| compound | space group | method | result |
|---|---|---|---|
| B2C4Ca9Cl8 | Cmcm, No. 63 | r²SCAN | electron mass (along a) 0.73 m_e; electron mass (along c) 0.92 m_e; electron mass (along b) 1.1 m_e |
| Au4In3Sn3 | Cm, No. 8 | r²SCAN | colour CIELAB (L*) 90; colour CIELAB (a*) 1; colour CIELAB (b*) 2; colour CIELAB (C*) 2 |
| Se4TeY5 | C2/m, No. 12 | r2SCAN+rVV10 | nearest neighbours (Y–Se) 2.83 Å; nearest neighbours (Y–Te) 3.05 Å |
| BaMnO8V2 | C2/m, No. 12 | r2SCAN+U | mean Bader basin volume (Ba) 25.2 Å³; mean Bader basin volume (Mn) 6.5 Å³; mean Bader basin volume (V) 7.6 Å³; mean Bader basin volume (O) 15.7 Å³ |